First-principles data

According to r2SCAN+rVV10, zinc and zirconium co-doped AlN, hexagonal BN-like polymorph with planarity enforced, 16.7% and 16.7% of cation sites respectively (0 GPa, Al$_{32}$Zn$_8$Zr$_8$N$_{48}$ quasirandom supercell, single configuration) has a mean net Bader charge of Al of 2.51 e, a mean net Bader charge of Zn of 1.13 e, a mean net Bader charge of Zr of 2.31 e and a mean net Bader charge of N of -2.25 e.